Calculated properties

rhombohedral Co₃PtGeSi₃ (R3, No. 146), under biaxial strain of +1.5% in the (112̄0) plane
functional: PET-OMat-S (machine-learned potential)
strain energy: 4.694 meV atom⁻¹
mean biaxial stress (tension positive): 4.087 GPa

tetragonal MnCuCd₂ (P4/mmm, No. 123)
functional: DFT (PBEsol)
density of states within about 0.2 eV of the Fermi energy: 0.660 states/eV per atom
near-EF spin polarization: -44.40 %
largest single-site spin moment (m_max): 3.324 μB

cubic Ba₂SrIrO₆ (Fm3̄m, No. 225), -3% [001] uniaxial strain, lateral dimensions fixed
functional: DFT (PBEsol)
remark: not the ground state; doubtful
magnetization M: 0.00 μB/atom

ZrSnSe₄, sheet, at the lattice parameters of TiSnSe₄
functional: DFT (PBEsol)
density of states within about 0.2 eV of the Fermi energy: 0.186 states/eV per atom